Relaxed structures from a DFT study of Br on As's site in Ga3AlAs4 (P-43m)

They can include metastable forms and reference structures, such as a clean host or a free molecule. Learned potentials proposed many of the starting structures, and made any amorphous part.

A periodic cell (Al6As23BrGa18, charge +2), relaxed in r2SCAN:
48
Lattice="-5.6712 -5.6712 5.6712 -5.6712 5.6712 5.6712 -5.6712 0 -11.3425" pbc="T T T"
As -7.122 1.386 -7.068
Ga -8.314 -2.637 -5.888
Al -5.646 0.021 -5.657
Ga -8.538 2.833 -5.663
Br -9.957 -4.275 -4.288
As -9.925 1.407 -4.258
As -7.064 -1.405 -4.231
As -4.239 1.409 -4.239
Ga -11.327 2.832 -2.866
Ga -8.506 0.019 -2.842
Ga -2.83 -0.022 -2.836
Ga -5.644 2.818 -2.821
Ga -11.564 -2.634 -2.645
As -12.735 1.387 -1.451
As -7.063 -4.226 -1.403
As -9.894 -1.408 -1.402
As -4.256 -1.413 -1.419
As -7.082 1.412 -1.428
As -9.948 4.223 -1.394
Ga -8.51 -2.853 0.028
Al -11.315 0.023 0.016
Al -5.68 -0.009 -0.007
Ga -8.475 2.817 0.011
As -12.722 -1.453 1.38
As -7.089 -1.422 1.41
As -1.431 -1.423 1.431
As -9.897 1.412 1.423
As -4.28 1.423 1.411
As -7.082 4.262 1.411
Ga -5.681 -2.852 2.803
Ga -8.489 -0.012 2.839
Ga -2.863 0.018 2.8
Ga -11.3 2.822 2.826
Ga -5.693 2.836 2.829
Ga -13.964 -0.218 3.033
As -7.103 -4.231 4.24
As -9.919 -1.413 4.248
As -4.295 -1.397 4.219
As -7.087 1.418 4.252
Ga -8.508 2.836 5.646
Al -5.787 5.573 5.56
Ga -8.546 -2.853 5.663
Al -11.325 -0.011 5.675
Al -5.676 0.02 5.67
As -7.13 -1.396 7.049
As -9.925 1.433 7.069
Ga -8.542 0.021 8.483
As -9.915 -1.419 9.911

A periodic cell (Al6As23BrGa18), relaxed in r2SCAN with forces of up to 0.10 eV/Å left:
48
Lattice="-5.6712 -5.6712 5.6712 -5.6712 5.6712 5.6712 -5.6712 0 -11.3425" pbc="T T T"
As -7.125 1.381 -7.084
Ga -7.681 -2.013 -6.446
Ga -8.519 2.826 -5.684
Al -5.768 -0.099 -5.646
Br -9.989 -4.328 -4.25
As -9.884 1.365 -4.288
As -4.292 1.383 -4.278
As -12.758 4.229 -4.207
As -7.095 -1.459 -4.099
Ga -11.315 2.737 -2.866
Ga -8.487 0.007 -2.809
Ga -2.871 0.005 -2.833
Ga -5.661 2.806 -2.832
Ga -11.564 -2.641 -2.654
As -9.903 -1.42 -1.396
As -4.249 -1.41 -1.376
As -12.755 1.346 -1.442
As -7.095 1.435 -1.39
As -9.972 4.194 -1.386
Ga -8.531 -2.868 0.032
Al -11.341 0.007 -0.003
Al -5.691 0.009 0.009
Ga -8.496 2.836 0.034
As -12.743 -1.447 1.391
As -7.105 -1.433 1.408
As -9.923 1.411 1.433
As -4.287 1.449 1.4
As -7.102 4.273 1.439
Ga -5.694 -2.85 2.819
Ga -8.499 -0.001 2.835
Ga -2.92 -0.014 2.819
Ga -5.702 2.839 2.838
Ga -11.302 2.82 2.886
Ga -14.019 -0.225 3.032
As -9.931 -1.414 4.236
As -4.328 -1.438 4.236
As -7.112 -4.256 4.254
As -12.749 1.412 4.288
As -7.101 1.425 4.265
As -4.267 4.252 4.261
Ga -8.548 -2.85 5.648
Al -5.661 0 5.64
Al -5.768 5.585 5.631
Al -11.335 -0.02 5.69
Ga -8.503 2.844 5.688
As -7.129 -1.403 7.03
As -9.933 1.417 7.088
Ga -8.526 -0.013 8.499

A periodic cell (Al6As23BrGa18, charge +1, atomic moments summing to 0.3 μB), relaxed in r2SCAN:
48
Lattice="-5.6712 -5.6712 5.6712 -5.6712 5.6712 5.6712 -5.6712 0 -11.3425" pbc="T T T"
As -7.1 -1.427 -9.907
As -7.121 1.388 -7.068
Ga -8.251 -2.565 -5.946
Al -5.655 0.011 -5.659
Ga -8.535 2.827 -5.663
Br -9.966 -4.293 -4.273
As -9.919 1.381 -4.261
As -7.057 -1.4 -4.225
Ga -11.323 2.82 -2.869
Ga -8.498 0.01 -2.832
Ga -2.828 -0.01 -2.839
Ga -11.579 -2.607 -2.628
As -12.733 1.386 -1.458
As -7.07 -4.244 -1.41
As -9.895 -1.407 -1.396
As -4.255 -1.413 -1.421
As -7.08 1.423 -1.421
As -9.955 4.217 -1.389
Ga -8.502 -2.857 0.022
Al -11.325 0.012 0.01
Al -5.677 -0.001 -0.009
Ga -8.482 2.822 0.013
As -9.908 -4.258 1.422
As -12.728 -1.452 1.382
As -7.088 -1.421 1.409
As -9.909 1.414 1.423
As -4.277 1.429 1.404
As -7.083 4.261 1.413
Ga -5.686 -2.859 2.808
Ga -11.316 -2.85 2.841
Ga -8.495 -0.002 2.835
Ga -2.863 0.013 2.803
Ga -11.308 2.819 2.834
Ga -5.688 2.838 2.829
Ga -13.982 -0.233 3.027
As -9.918 -1.413 4.243
As -4.3 -1.392 4.211
As -7.094 -4.246 4.254
As -7.089 1.423 4.251
Al -5.764 5.577 5.594
Ga -8.541 -2.858 5.655
Al -11.33 -0.01 5.672
Al -5.679 0.012 5.67
Ga -8.51 2.839 5.653
As -7.139 -1.393 7.049
As -9.933 1.432 7.072
Ga -8.545 0.012 8.487
As -9.921 -1.419 9.92

A periodic cell (Al6As23BrGa18), relaxed in r2SCAN with forces of up to 0.15 eV/Å left:
48
Lattice="-5.6712 -5.6712 5.6712 -5.6712 5.6712 5.6712 -5.6712 0 -11.3425" pbc="T T T"
As -7.121 1.381 -7.063
As -9.927 4.255 -7.07
Ga -7.678 -2.004 -6.441
Ga -8.516 2.829 -5.661
Al -5.74 -0.078 -5.622
Br -9.962 -4.352 -4.254
As -9.886 1.374 -4.267
As -4.273 1.395 -4.254
As -12.751 4.235 -4.197
As -7.083 -1.446 -4.098
Ga -8.48 0.014 -2.805
Ga -2.849 0.012 -2.816
Ga -11.314 2.748 -2.844
Ga -5.653 2.816 -2.817
Ga -11.606 -2.582 -2.588
As -7.071 -4.252 -1.38
As -9.888 -1.402 -1.376
As -4.238 -1.399 -1.366
As -12.751 1.351 -1.424
As -7.088 1.441 -1.38
As -9.962 4.206 -1.373
Ga -8.522 -2.866 0.041
Al -11.33 0.019 0.019
Al -5.681 0.017 0.02
Ga -8.487 2.844 0.044
As -12.735 -1.441 1.408
As -7.101 -1.423 1.415
As -9.914 1.426 1.449
As -4.278 1.456 1.412
As -7.089 4.28 1.448
Ga -5.694 -2.834 2.83
Ga -8.494 0.006 2.845
Ga -2.914 -0.01 2.829
Ga -11.296 2.834 2.897
Ga -5.691 2.848 2.85
Ga -14.029 -0.204 3.024
As -4.326 -1.428 4.249
As -7.096 -4.247 4.273
As -9.922 -1.407 4.25
As -7.093 1.433 4.271
Al -5.75 5.59 5.647
Ga -8.539 -2.844 5.66
Al -11.327 -0.006 5.698
Al -5.655 0.012 5.655
Ga -8.494 2.852 5.694
As -7.129 -1.386 7.043
As -9.932 1.436 7.098
Ga -8.531 0.005 8.51

A periodic cell (Al6As23BrGa18), relaxed in r2SCAN with forces of up to 0.12 eV/Å left:
48
Lattice="-5.6712 -5.6712 5.6712 -5.6712 5.6712 5.6712 -5.6712 0 -11.3425" pbc="T T T"
As -7.163 1.418 -7.088
Ga -8.164 -2.595 -5.9
Al -5.611 0.103 -5.735
Ga -8.537 2.916 -5.698
Al -11.365 0.01 -5.618
Br -9.227 -4.257 -4.293
As -6.969 -1.304 -4.259
As -9.859 1.417 -4.292
Ga -11.972 -3.59 -3.623
Ga -2.831 -0.009 -2.887
Ga -11.276 2.831 -2.935
Ga -5.609 2.777 -2.888
Ga -14.222 0.019 -2.754
Ga -8.525 -0.023 -2.79
As -10.002 -1.553 -1.612
As -12.63 1.413 -1.488
As -9.899 4.276 -1.465
As -6.988 -4.178 -1.371
As -4.229 -1.399 -1.428
As -7.053 1.427 -1.441
As -15.714 -1.231 -1.243
Ga -8.518 -2.708 -0.076
Al -11.193 -0.046 -0.096
Al -5.633 0.047 0.008
Ga -8.455 2.857 -0.021
As -9.832 -4.225 1.347
As -12.629 -1.465 1.346
As -7.054 -1.38 1.397
As -9.867 1.42 1.372
As -7.045 4.267 1.411
As -1.488 -1.451 1.456
As -4.234 1.472 1.452
Ga -5.704 -2.866 2.802
Ga -8.468 0.023 2.822
Ga -11.273 2.843 2.783
Ga -2.922 -0.056 2.909
Ga -5.631 2.915 2.903
Ga -13.795 -0.214 3.039
As -7.18 -4.205 4.194
As -9.971 -1.366 4.189
As -4.34 -1.474 4.304
As -7.055 1.431 4.254
Ga -8.571 -2.74 5.61
Al -11.298 0.03 5.697
Ga -8.503 2.82 5.652
Al -5.934 -5.418 5.889
As -7.17 -1.37 7.096
As -9.898 1.426 7.11

A periodic cell (Al12As47BrGa36, charge +1, atomic moments summing to 0.4 μB), relaxed in r2SCAN with forces of up to 0.10 eV/Å left:
96
Lattice="5.6712 11.3425 5.6712 5.6712 5.6712 -11.3425 -5.6712 11.3425 -5.6712" pbc="T T T"
Br 1.366 18.317 -15.627
Ga 3.037 16.773 -13.97
As 4.252 12.752 -12.76
As 4.253 24.098 -12.756
As 1.379 15.555 -12.732
As 4.263 18.455 -12.747
Al 5.677 11.353 -11.334
Ga 2.849 14.149 -11.329
Al -0.002 17.017 -11.318
Al 5.678 17.001 -11.332
Ga 2.814 19.838 -11.314
Al 5.657 22.66 -11.349
As 4.207 9.955 -9.946
As 1.4 12.766 -9.939
As 7.08 12.773 -9.931
As -1.43 15.598 -9.925
As 4.248 15.6 -9.93
As 1.408 18.423 -9.913
As 7.083 18.431 -9.926
As 4.242 21.263 -9.921
As 7.075 24.08 -9.932
Ga 2.808 11.371 -8.5
Ga 8.493 11.364 -8.513
Ga 0.008 14.185 -8.523
Ga 5.661 14.177 -8.503
Ga 2.834 16.999 -8.498
Ga 8.497 17.002 -8.512
Ga 5.66 19.832 -8.504
Ga 2.82 22.679 -8.507
Ga 8.505 22.672 -8.503
Ga 5.658 25.484 -8.518
Ga 5.451 8.688 -8.31
As 4.212 7.065 -7.057
As 1.413 9.93 -7.1
As 7.097 9.948 -7.068
As -1.39 12.738 -7.125
As 4.251 12.759 -7.089
As 1.405 15.596 -7.088
As 7.08 15.597 -7.092
As 4.248 18.422 -7.087
As 9.921 18.441 -7.089
As 1.409 21.264 -7.095
As 7.072 21.268 -7.094
As 4.245 24.094 -7.09
Ga -2.618 14.387 -5.902
Al 11.247 16.898 -5.758
Ga 2.817 8.518 -5.663
Al 0.019 11.347 -5.668
Al 5.655 11.348 -5.663
Ga 2.833 14.178 -5.679
Ga 8.483 14.159 -5.678
Al 0.007 17.023 -5.683
Al 5.657 16.999 -5.674
Ga 2.835 19.848 -5.679
Ga 8.474 19.837 -5.673
Al 5.663 22.68 -5.672
As 1.405 7.096 -4.274
As -1.393 9.885 -4.284
As 4.251 9.925 -4.261
As 1.427 12.752 -4.26
As 7.07 12.76 -4.25
As 4.242 15.594 -4.258
As 1.419 18.436 -4.267
As 7.061 18.433 -4.262
As 4.246 21.27 -4.259
As -1.393 15.626 -4.235
As 9.897 15.581 -4.241
Ga 2.84 5.7 -2.863
Ga 2.819 22.69 -2.864
Ga 0.014 8.476 -2.819
Ga 5.66 8.506 -2.835
Ga 2.841 11.329 -2.833
Ga 0.027 14.166 -2.85
Ga 5.658 14.175 -2.834
Ga 2.829 17.01 -2.845
Ga 8.471 17.018 -2.846
Ga -0.01 19.832 -2.849
Ga 5.657 19.851 -2.833
As 1.394 4.287 -1.464
As 4.251 7.087 -1.418
As 1.41 9.929 -1.419
As 4.252 12.751 -1.418
As 1.418 15.593 -1.422
As 7.079 15.596 -1.422
As 4.248 18.424 -1.421
As 1.427 21.254 -1.435
Ga 2.836 8.506 -0.006
Al 5.663 11.327 -0.009
Ga 2.835 14.161 -0.003
Ga 8.505 14.179 -0.009
Al 5.667 17.009 -0.004
Ga 2.819 19.813 -0.004
As 4.247 9.926 1.415
As 7.076 12.76 1.393
As 4.246 15.598 1.407
Ga 5.667 14.164 2.807

A periodic cell (Al12As47BrGa36, charge +2), relaxed in r2SCAN:
96
Lattice="5.6712 11.3425 5.6712 5.6712 5.6712 -11.3425 -5.6712 11.3425 -5.6712" pbc="T T T"
As 1.383 15.558 -12.735
Ga 2.854 14.157 -11.317
Al 0.011 17.026 -11.32
Ga 2.827 19.837 -11.304
As 4.217 9.953 -9.962
As 1.41 12.755 -9.928
As -1.42 15.598 -9.939
As 4.254 15.6 -9.922
As 1.416 18.426 -9.906
As 4.253 21.267 -9.925
Ga 2.814 11.365 -8.487
Ga 0.021 14.202 -8.527
Ga 5.671 14.189 -8.498
Ga 2.845 17.012 -8.495
Ga 5.665 19.844 -8.506
Ga 2.83 22.68 -8.508
Ga 5.667 25.483 -8.524
Ga 5.435 8.724 -8.291
As 4.212 7.054 -7.064
As 1.403 9.926 -7.091
As 7.118 9.945 -7.07
As -1.393 12.725 -7.13
As 4.255 12.766 -7.089
As 1.421 15.598 -7.084
As 7.087 15.603 -7.083
As 4.252 18.435 -7.085
As 1.417 21.269 -7.087
As 7.08 21.268 -7.092
As 4.249 24.096 -7.09
Ga -2.621 14.394 -5.907
Ga 2.816 8.531 -5.65
Al 0.023 11.355 -5.66
Al 5.661 11.359 -5.658
Ga 2.843 14.185 -5.67
Ga 8.492 14.17 -5.679
Al 0.014 17.031 -5.682
Al 5.658 17.01 -5.677
Ga 2.83 19.849 -5.674
Ga 8.47 19.835 -5.676
Al 5.666 22.683 -5.678
As 1.415 7.084 -4.262
As -1.392 9.888 -4.288
As 4.258 9.927 -4.251
Br -4.294 12.731 -4.294
As 1.437 12.755 -4.255
As 7.088 12.758 -4.252
As 4.256 15.598 -4.253
As 1.419 18.43 -4.254
As 7.063 18.433 -4.258
As 4.253 21.27 -4.264
As -1.398 15.616 -4.226
As 9.915 15.589 -4.239
Ga 2.855 5.694 -2.857
Ga 8.466 17.012 -2.855
Ga -0.008 19.841 -2.851
Ga 2.816 22.683 -2.876
Ga 0.025 8.486 -2.818
Ga 5.672 8.514 -2.829
Ga 2.848 11.341 -2.826
Ga 0.038 14.166 -2.845
Ga 5.668 14.177 -2.841
Ga 2.834 17.008 -2.841
Ga 5.654 19.852 -2.837
Ga -2.624 11.112 -2.624
As 1.381 4.282 -1.454
As -1.42 7.081 -1.42
As 4.253 7.095 -1.416
As 1.421 9.928 -1.417
As -1.396 12.785 -1.396
As 4.258 12.764 -1.419
As 1.417 15.596 -1.418
As 7.078 15.599 -1.418
As -1.417 18.434 -1.416
As 4.251 18.425 -1.422
As 1.432 21.259 -1.427
Al 0.01 5.7 0.01
Ga 2.845 8.518 -0.001
Al 0.021 11.332 0.02
Al 5.666 11.339 -0.014
Ga 2.836 14.172 -0.006
Ga 8.505 14.181 -0.017
Al -0.012 16.999 -0.011
Al 5.664 17.012 -0.005
Ga 2.819 19.812 -0.004
As 1.415 7.111 1.415
As 4.26 9.932 1.416
As 1.419 12.767 1.42
As 7.084 12.761 1.394
As 4.25 15.597 1.408
As 1.411 18.406 1.411
Ga 2.825 5.71 2.825
Ga 2.825 11.332 2.825
Ga 5.666 14.164 2.799
Ga 2.835 17 2.835
As 4.243 12.777 4.244
Al 5.567 11.24 5.568

A periodic cell (Al12As47BrGa36), relaxed in r2SCAN:
96
Lattice="5.6712 11.3425 5.6712 5.6712 5.6712 -11.3425 -5.6712 11.3425 -5.6712" pbc="T T T"
Br 1.362 18.337 -15.617
Ga 2.997 16.815 -14.01
As 1.38 15.559 -12.736
As 4.262 18.434 -12.734
As 4.255 24.121 -12.721
Ga 2.856 14.146 -11.345
Ga -2.827 14.173 -11.34
Al -0.005 16.991 -11.301
Al 5.675 16.979 -11.328
Ga 2.811 19.8 -11.295
Al 5.662 22.658 -11.345
As 4.222 9.94 -9.962
As 1.427 12.737 -9.97
As 7.097 12.753 -9.915
As -1.426 15.581 -9.909
As 4.252 15.58 -9.925
As 1.398 18.405 -9.886
As 4.245 21.248 -9.925
As 7.081 24.072 -9.923
Ga 2.816 11.352 -8.506
Ga 0.006 14.119 -8.499
Ga 5.673 14.156 -8.507
Ga 2.846 16.976 -8.482
Ga 8.506 16.991 -8.504
Ga 5.671 19.82 -8.511
Ga 2.827 22.663 -8.501
Ga 5.662 25.474 -8.51
Ga 8.507 11.364 -8.448
Ga 5.447 8.696 -8.303
As 4.228 7.039 -7.059
As 1.421 9.921 -7.099
As -1.416 12.671 -7.109
As 4.252 12.747 -7.088
As 1.421 15.57 -7.095
As 7.081 15.588 -7.088
As 4.256 18.416 -7.091
As 7.091 21.249 -7.106
As 1.413 21.259 -7.083
As 4.25 24.079 -7.085
As 7.095 9.924 -7.041
Ga -1.991 14.989 -6.464
Ga 2.821 8.513 -5.665
Al 0.014 11.344 -5.686
Al 5.647 11.339 -5.652
Ga 2.836 14.175 -5.678
Ga 8.496 14.18 -5.657
Al -0.122 16.882 -5.694
Al 11.276 16.919 -5.733
Al 5.656 16.99 -5.673
Ga 2.814 19.808 -5.67
Ga 8.484 19.815 -5.677
Al 5.677 22.651 -5.684
As 1.409 7.088 -4.287
As -1.405 9.892 -4.289
As 1.41 12.763 -4.253
As 7.083 12.751 -4.252
As 1.359 18.381 -4.315
As 7.067 18.417 -4.26
As 4.248 21.235 -4.285
As 4.24 9.927 -4.246
As 4.244 15.589 -4.248
As 9.915 15.588 -4.227
As -1.47 15.571 -4.099
Ga 2.805 17.022 -2.866
Ga -0.001 19.809 -2.857
Ga 2.851 22.651 -2.86
Ga 2.801 5.663 -2.822
Ga 0.018 8.48 -2.84
Ga 5.648 8.508 -2.811
Ga 2.822 11.341 -2.828
Ga 0.021 14.187 -2.809
Ga 5.663 14.168 -2.836
Ga 8.472 17.002 -2.84
Ga 5.662 19.845 -2.837
As 1.358 4.242 -1.415
As -1.406 7.081 -1.423
As 4.234 7.093 -1.415
As 1.408 9.919 -1.419
As 4.254 12.751 -1.415
As 1.44 15.598 -1.403
As 7.08 15.583 -1.416
As 4.241 18.418 -1.433
As 1.42 21.242 -1.435
Al 0.021 5.673 -0.007
Ga 2.841 8.507 0
Al 5.671 11.333 0.003
Ga 2.846 14.17 0.005
Al 5.662 17.009 -0.013
Ga 2.816 19.808 -0.006
As 4.255 9.92 1.422
As 1.421 12.746 1.411
As 7.091 12.746 1.41
As 4.26 15.591 1.407
Ga 5.681 14.175 2.823
Ga 2.851 16.994 2.837
As 4.259 12.758 4.251

A periodic cell (Al6As23BrGa18), relaxed in r2SCAN with forces of up to 0.13 eV/Å left:
48
Lattice="-5.6712 -5.6712 5.6712 -5.6712 5.6712 5.6712 -5.6712 0 -11.3425" pbc="T T T"
As -7.151 -1.4 -9.842
As -7.21 1.396 -7.029
As -10.099 4.425 -6.855
Ga -8.208 -2.608 -5.922
Al -5.657 0.069 -5.683
Ga -8.59 2.879 -5.668
Al -11.53 -5.268 -5.245
Br -9.083 -4.512 -4.433
As -9.919 1.383 -4.264
As -7.019 -1.365 -4.237
Ga -11.745 -3.348 -3.343
Ga -11.303 2.825 -2.908
Ga -8.586 -0.088 -2.805
Ga -2.822 -0.048 -2.798
Ga -5.631 2.693 -2.837
Ga -14.295 0 -2.715
As -10.073 -1.67 -1.65
As -12.665 1.395 -1.499
As -4.279 -1.435 -1.398
As -7.123 1.354 -1.413
As -9.932 4.24 -1.411
Ga -8.572 -2.802 -0.065
Al -11.282 -0.122 -0.106
Al -5.693 0 0.05
Ga -8.496 2.805 0.024
As -9.843 -4.297 1.409
As -12.638 -1.565 1.387
As -7.139 -1.426 1.415
As -9.933 1.347 1.375
As -4.294 1.432 1.495
As -7.078 4.228 1.454
Ga -5.769 -2.878 2.839
Ga -11.316 2.787 2.805
Ga -2.95 -0.055 2.944
Ga -8.537 -0.021 2.858
Ga -5.669 2.888 2.959
Ga -13.794 -0.315 3.093
As -10.011 -1.428 4.243
As -7.17 -4.229 4.302
As -4.397 -1.474 4.334
As -12.69 1.431 4.328
As -7.123 1.409 4.286
Ga -8.608 -2.791 5.681
Al -11.318 -0.003 5.749
Ga -8.519 2.842 5.704
Al -5.776 -0.009 5.766
As -7.26 -1.372 7.144
As -9.935 1.438 7.152

A periodic cell (Al6As23BrGa18, charge +2), relaxed in HSE06:
48
Lattice="-5.6712 -5.6712 5.6712 -5.6712 5.6712 5.6712 -5.6712 0 -11.3425" pbc="T T T"
As -7.101 -1.42 -9.91
As -7.117 1.375 -7.072
Ga -8.309 -2.637 -5.892
Ga -8.531 2.826 -5.664
Al -5.65 0.019 -5.646
Br -9.958 -4.267 -4.288
As -9.927 1.41 -4.259
As -7.07 -1.409 -4.227
As -4.24 1.411 -4.239
Ga -11.331 2.829 -2.865
Ga -8.502 0.03 -2.843
Ga -2.828 -0.02 -2.84
Ga -5.654 2.816 -2.826
Ga -11.562 -2.632 -2.639
As -7.065 -4.22 -1.409
As -15.58 -1.419 -1.424
As -9.884 -1.405 -1.408
As -4.247 -1.416 -1.419
As -12.734 1.377 -1.449
As -7.084 1.416 -1.417
As -9.959 4.23 -1.395
Ga -8.509 -2.851 0.029
Al -11.306 0.02 0.015
Al -5.676 -0.012 -0.013
Ga -8.487 2.823 0.013
As -12.724 -1.446 1.374
As -7.09 -1.414 1.407
As -9.896 1.408 1.425
As -4.279 1.419 1.402
As -7.08 4.255 1.413
Ga -5.685 -2.85 2.799
Ga -8.497 -0.018 2.844
Ga -2.87 0.015 2.799
Ga -11.295 2.825 2.823
Ga -5.682 2.833 2.829
Ga -13.967 -0.217 3.033
As -7.099 -4.233 4.243
As -4.302 -1.4 4.224
As -7.089 1.418 4.246
As -9.934 -1.416 4.251
Al -5.778 5.579 5.568
Ga -8.545 -2.851 5.66
Al -11.333 -0.007 5.676
Al -5.676 0.027 5.668
Ga -8.506 2.831 5.653
As -7.121 -1.397 7.044
As -9.93 1.428 7.07
Ga -8.541 0.016 8.479

A periodic cell (Al6As23BrGa18, charge +1, net moment 1 μB), relaxed in HSE06:
48
Lattice="-5.6712 -5.6712 5.6712 -5.6712 5.6712 5.6712 -5.6712 0 -11.3425" pbc="T T T"
As -7.113 1.379 -7.075
Ga -8.246 -2.556 -5.948
Al -5.662 0.004 -5.655
Ga -8.525 2.823 -5.671
Br -9.964 -4.291 -4.271
As -9.923 1.396 -4.26
As -7.054 -1.405 -4.213
As -4.247 1.412 -4.249
Ga -11.337 2.822 -2.863
Ga -8.501 0.016 -2.838
Ga -2.83 -0.007 -2.842
Ga -5.654 2.821 -2.829
Ga -11.581 -2.597 -2.62
As -7.074 -4.234 -1.415
As -15.588 -1.419 -1.42
As -9.881 -1.408 -1.397
As -4.249 -1.412 -1.418
As -12.736 1.38 -1.45
As -7.085 1.42 -1.417
As -9.965 4.22 -1.391
Ga -8.501 -2.855 0.03
Al -11.319 0.004 0.004
Al -5.672 0.002 -0.012
Ga -8.488 2.826 0.011
As -12.728 -1.45 1.376
As -7.087 -1.409 1.406
As -1.431 -1.425 1.428
As -9.906 1.406 1.417
As -4.272 1.424 1.405
As -7.081 4.258 1.413
Ga -5.69 -2.857 2.801
Ga -8.5 -0.004 2.839
Ga -2.865 0.005 2.806
Ga -11.296 2.815 2.834
Ga -5.681 2.834 2.83
Ga -13.98 -0.236 3.03
As -9.928 -1.412 4.247
As -4.311 -1.394 4.214
As -7.087 1.42 4.25
As -7.09 -4.248 4.255
Al -5.754 5.583 5.6
Ga -8.543 -2.857 5.652
Al -11.338 -0.004 5.67
Al -5.675 0.019 5.673
Ga -8.511 2.83 5.656
As -7.132 -1.395 7.04
As -9.936 1.425 7.073
Ga -8.54 0.008 8.485

A periodic cell (Al6As23BrGa18), relaxed in HSE06:
48
Lattice="-5.6712 -5.6712 5.6712 -5.6712 5.6712 5.6712 -5.6712 0 -11.3425" pbc="T T T"
As -7.125 1.379 -7.086
Ga -7.689 -2.021 -6.442
Ga -8.517 2.829 -5.684
Al -5.78 -0.106 -5.646
As -9.883 1.368 -4.292
As -4.3 1.376 -4.281
Br -9.994 -4.321 -4.24
As -12.761 4.227 -4.2
As -7.103 -1.465 -4.096
Ga -11.315 2.735 -2.862
Ga -8.485 0.014 -2.812
Ga -2.868 0.012 -2.834
Ga -5.662 2.805 -2.836
Ga -11.571 -2.626 -2.647
As -7.088 -4.251 -1.391
As -9.885 -1.426 -1.403
As -4.24 -1.412 -1.377
As -12.748 1.339 -1.435
As -7.092 1.436 -1.386
As -9.978 4.196 -1.384
Ga -8.533 -2.871 0.043
Al -11.327 -0.002 -0.009
Al -5.683 0.008 0.006
Ga -8.499 2.836 0.034
As -12.738 -1.441 1.386
As -7.102 -1.426 1.405
As -9.926 1.409 1.432
As -4.286 1.453 1.395
As -7.102 4.272 1.441
Ga -5.691 -2.847 2.814
Ga -8.506 -0.007 2.836
Ga -2.923 -0.011 2.821
Ga -5.699 2.838 2.842
Ga -11.301 2.822 2.886
Ga -14.018 -0.229 3.033
As -9.945 -1.411 4.24
As -4.333 -1.435 4.237
As -7.095 -4.26 4.255
As -7.108 1.423 4.261
As -4.265 4.257 4.263
Ga -8.547 -2.851 5.635
Al -5.661 0.008 5.637
Al -5.762 5.585 5.644
Al -11.347 -0.013 5.688
Ga -8.503 2.839 5.693
As -7.126 -1.404 7.016
As -9.933 1.407 7.089
Ga -8.517 -0.016 8.498

A periodic cell (Al6As23BrGa18, charge +1, net moment 1 μB), relaxed in HSE06:
48
Lattice="-5.6712 -5.6712 5.6712 -5.6712 5.6712 5.6712 -5.6712 0 -11.3425" pbc="T T T"
As -7.133 1.393 -7.058
Ga -8.441 -2.731 -5.717
Al -5.623 0.044 -5.663
Ga -8.546 2.827 -5.662
As -7.016 -1.363 -4.27
As -9.922 1.401 -4.263
Br -10.188 -4.551 -4.052
Ga -8.469 0.013 -2.873
Ga -11.336 2.814 -2.856
Ga -2.824 -0.004 -2.839
Ga -11.571 -2.636 -2.642
As -7.058 -4.215 -1.425
As -9.883 -1.399 -1.426
As -4.254 -1.41 -1.424
As -12.747 1.436 -1.433
As -7.077 1.42 -1.436
As -9.947 4.201 -1.373
Ga -8.488 -2.827 0.011
Al -11.325 0.036 -0.026
Al -5.661 0.017 -0.017
Ga -8.486 2.801 0.02
As -9.887 -4.228 1.422
As -12.721 -1.441 1.362
As -7.063 -1.408 1.397
As -9.909 1.401 1.417
As -4.264 1.453 1.395
As -7.086 4.267 1.399
Ga -11.314 -2.837 2.836
Ga -5.644 -2.82 2.811
Ga -8.477 0 2.821
Ga -2.861 0.022 2.785
Ga -5.684 2.85 2.823
Ga -11.306 2.857 2.796
Ga -13.965 -0.247 3.054
As -7.08 -4.22 4.234
As -9.903 -1.398 4.231
As -4.239 -1.385 4.204
As -7.075 1.417 4.248
Al -5.64 0.009 5.636
Ga -8.526 2.811 5.643
Al -5.824 5.533 5.576
Ga -8.527 -2.833 5.651
Al -11.332 -0.008 5.655
As -7.111 -1.377 7.037
As -9.937 1.413 7.064
As -7.135 4.202 7.099
Ga -8.509 0.044 8.498
As -9.911 -1.405 9.911

A periodic cell (Al6As23BrGa18, charge +2), relaxed in DD-RSH-CAM:
48
Lattice="-5.6712 -5.6712 5.6712 -5.6712 5.6712 5.6712 -5.6712 0 -11.3425" pbc="T T T"
As -7.096 -1.415 -9.909
As -7.11 1.368 -7.073
Ga -8.317 -2.647 -5.882
Ga -8.528 2.822 -5.667
Al -5.651 0.018 -5.643
Br -9.958 -4.268 -4.288
As -9.93 1.408 -4.261
As -7.069 -1.409 -4.227
As -4.243 1.408 -4.239
Ga -11.334 2.825 -2.862
Ga -8.502 0.03 -2.843
Ga -2.826 -0.019 -2.837
Ga -5.657 2.819 -2.828
Ga -11.552 -2.642 -2.647
As -7.064 -4.22 -1.409
As -15.58 -1.413 -1.419
As -9.884 -1.405 -1.407
As -4.249 -1.413 -1.416
As -12.736 1.37 -1.442
As -7.082 1.416 -1.415
As -9.966 4.237 -1.396
Ga -8.509 -2.852 0.03
Al -11.303 0.019 0.013
Al -5.676 -0.011 -0.013
Ga -8.489 2.826 0.009
As -12.726 -1.439 1.368
As -7.087 -1.412 1.404
As -9.896 1.406 1.421
As -4.284 1.417 1.402
As -7.077 4.259 1.409
Ga -5.684 -2.851 2.798
Ga -8.497 -0.018 2.844
Ga -2.874 0.012 2.802
Ga -11.293 2.824 2.823
Ga -5.681 2.836 2.832
Ga -13.976 -0.207 3.024
As -7.094 -4.234 4.249
As -4.307 -1.403 4.231
As -7.086 1.417 4.249
As -9.938 -1.413 4.253
Al -5.772 5.584 5.575
Ga -8.548 -2.852 5.66
Al -11.335 -0.005 5.674
Al -5.676 0.028 5.668
Ga -8.504 2.834 5.653
As -7.114 -1.4 7.039
As -9.931 1.426 7.066
Ga -8.539 0.013 8.476
